Computed values

loss of one H atom from adsorbed AlH2 to the surface, forming AlH* and H*, on Al-terminated NiAl(100) / rev-vdW-DF2 / Al–H distance in the transition state, breaking bond 2.90 Å / magnitude of the TS imaginary frequency with the slab atoms held fixed 418 cm⁻¹ / net Bader charge of the adsorbate at the transition state -1.15 e / zero-point energy correction to the forward activation energy -0.04 eV
rutile germanium dioxide, vanadium replacing Ge, M_tot = 0 μ_B at q = +1, M_tot = 1 μ_B at q = 0 / DD-r2SCAN / mass-weighted atomic displacement between the relaxed +1 and 0 charge states 2.01 amu^½ Å / peak atomic displacement for the +1/0 charge-state pair 0.11 Å
adsorbate-free cubic-phase TaN(100) with structural distortion, In atom (bonded to 3 C, and to N of the surface) of intact adsorbed InMe3, adsorbate coverage of 0.65 per nm² / PBEsol ΔSCF on r2SCAN+rVV10 geometries (remark: not checked against measurements; the thin slab distorts; the surface is metastable, as it has a lower form; the slab is probably too thin, so it may be 0.4 eV off; at best metastable, as a reacted form is lower) / work-function-corrected In 3d5/2 core-level shift relative to In bonded to 3 C in gaseous InMe3 (adsorbate-free surface Φ added) -2.02 eV
cobalt at the coincidence-lattice interface of molybdenum (110) with the nitrogen-terminated (0001) face of WC-type TaN, 1 solute per 1.05 nm², 15:14 surface unit cell match, twist angle 0.4°, TaN strain 1.4% and -0.7% / r²SCAN (remark: not checked against measurements; an idealized interface, with no sites tried inside the TaN; the fracture surfaces are metastable) / solute segregation energy to the free Mo fracture surface relative to a substitutional site in bulk Mo (negative if bound) -0.94 eV
amorphous HfO2 on amorphous InGaZn4O7, In atom (bonded to 6 O at 2.12 to 2.25 Å; 4.1 Å from the defect's centre; 4.1 Å into the amorphous InGaZn4O7 from the interface) at a Zn vacancy with added H (charge -1; 1.4 Å into the amorphous InGaZn4O7 from the interface) in a stack / r2SCAN ΔSCF on HSE06 geometries (remark: atoms' shifts narrowly missed their lab check; one small model of the interface; includes a wider rearrangement of the stack; the passivant doesn't stay bonded at the defect) / EB − ⟨EB⟩ for In 3d (average taken inside the amorphous InGaZn4O7 without the defect) -0.51 eV
TiSi(210) slab with one Mo atom substituted at the Ti site 5.1 Å below its Si/Ti-terminated surface, lattice parameters b < c < a / r2SCAN+rVV10 on rescaled rev-vdW-DF2 geometries (remark: the same calculation in rev-vdW-DF2 missed its lab check on pure metals) / reaction energy ΔE for host + Mo(s) → Mo-substituted host + Ti(s) 0.97 eV
ordered Ga0.75Al0.25P (space group P-43m), W_i, alloy with an ordered atomic arrangement / r²SCAN / Bader charge on W for defect charge state q = +3 0.91 e / Bader charge on W for defect charge state q = +2 0.67 e / Bader charge on W for defect charge state q = +1 0.50 e / Bader charge on W for defect charge state q = 0 0.33 e
low quartz (silica), (Al_Si + Zr_Si) complex, total magnetic moment 2 μB for q = +1 and 1 μB for q = 0, metastable configuration at q = 0 / DD-r2SCAN (remark: it has rearranged away from the named sites; the same atoms are lower as another defect) / mass-weighted atomic displacement between the relaxed +1 and 0 charge states 14.05 amu^½ Å / peak atomic displacement for the +1/0 charge-state pair 1.27 Å
Si(100)-(2×1):F with F–Si–Si–F dimers, F atom (bonded to Si of the surface) of reacted hexafluorobutadiene (split into C4F5 (on Si) and F (on Si)), adsorbate coverage of 0.85 per nm² / r2SCAN+rVV10 (remark: other products may be lower) / r(F_ads–Si_surf) 1.59 Å / vertical offset Δz from the highest non-H atom of the pre-adsorption surface -0.2 Å
fivefold-coordinated site on ScF3(100), reaction Sc(CH3COO)* + 2 F* → Sc vacancy + ScF2(CH3COO)(g) at a top Sc atom (originally bonded to 5 F), 1.62 nm² surface cell / ωB97M-V//r2SCAN+rVV10 (remark: not checked against measurements; includes a rearrangement of the surface; the vacancy's form may be peculiar to r2SCAN+rVV10) / E_des(etch product) 5.89 eV
interstitial O in amorphous In-Zn oxide (In:Zn = 1:3) / DD-PBE0 (remark: a learned potential made the glass; not checked against measurements; it may sooner change its charge at some sites; a lower hop is often missed) / standard deviation over sites of the lowest single-hop barrier (charge -2, the spare oxide ion moves on) 0.30 eV
β-gallium oxide, K_Ga, charge +2, spin 2, on the Ga site with 4 O at a mean 1.84 Å, about C1 symmetry, nucleus: O with 3 Ga at 1.86 to 2.01 Å, 5.29 Å from the atom with the most spin / r2SCAN on HSE06 geometries (remark: a lower, rearranged state exists; the ground state is unsure; in a test radical the isotropic part was over 25% off the all-electron value) / isotropic hyperfine interaction with the oxygen-17 nucleus -16.0 MHz / axial component of the ¹⁷O hyperfine tensor, (A∥ − A_iso)/2 -15.1 MHz
amorphous In-Ga-Zn oxide (In:Ga:Zn = 1:1:4), O atom (bonded to 1 In and 3 Zn; 2.98 Å from the defect) at an O vacancy (charge 0; the missing O was bonded to 1 In and 3 Zn; nearest metals Zn at 1.5 Å, Zn at 1.6 Å, Zn at 1.6 Å, In at 2.4 Å and Zn at 3.6 Å) / r²SCAN (remark: not checked against measurements; a learned potential made the glass; with the core hole its sign may differ) / O 1s XPS binding energy shift (initial-state approximation) referenced to the mean of all O sites in the defect-free film 0.10 eV / change in the atom's initial-state O 1s binding energy on introducing the defect -0.09 eV
the reaction H2O* + O* → 2 OH* on Rh(100) / optB88-vdW//rev-vdW-DF2 (remark: not checked against measurements) / energy change of the surface reaction, each species adsorbed on its own -0.37 eV
amorphous InZnO_x (In/Zn = 5/1), O atom (bonded to 3 In and 1 Zn; 2.69 Å from the defect) at two interstitial H from a split H2 (charge 0; as one H on metal and a hydroxyl; the metals nearest to either H are In at 1.8 Å, Zn at 2.3 Å, Zn at 2.4 Å, In at 2.8 Å and In at 2.8 Å) / r²SCAN (remark: not checked against measurements; a learned potential made the glass; with the core hole its sign may differ) / O 1s XPS binding energy shift (initial-state approximation) referenced to the mean of all O sites in the defect-free film -0.45 eV / change in the atom's initial-state O 1s binding energy on introducing the defect -0.57 eV
extra Y atom in amorphous sp²-bonded BN, charge state q = +1, lowest-energy site per supercell, averaged over supercells / r²SCAN (remark: the glass is a bond-switching model) / QB(Y) 2.08 e / net spin magnetization 0.0 μB